DFT results

According to MS1, CuAl5 (P-62m) has a DOS within ~0.2 eV of E$_F$ of 0.394 states/eV per atom.